- TiK2Br4I2 (C2/m), (001)-oriented surface, 18.7 Å film: HSE mean distance to the nearest neighbour 2.764 Å, distance between the film's outermost nuclei 16.93 Å, shortest distance between two atoms 2.495 Å